Calculated properties

Calculations on CuAg6Au12 (R-3, rhombohedral) with r²SCAN yield an average Bader volume per Cu atom of 12.6 Å³, an average Bader volume per Ag atom of 15.9 Å³ and an average Bader volume per Au atom of 18.1 Å³.